{"compound": "tetragonal Ir1 O4 Pt1", "space_group": "I4_1md, #109", "method": "r²SCAN", "V/N [Å3/atom]": 10.8}